First-principles data

Formula	System	Theory	Remark	Segregation energy from a substitutional site in bulk HfO2 (negative if bound) (most stable site) [eV]
Zr substituting for Hf at the (100) twin boundary in monoclinic HfO2	charge 0, one solute atom per 1.10 nm²	DD-PBE0	not checked against measurements	0.00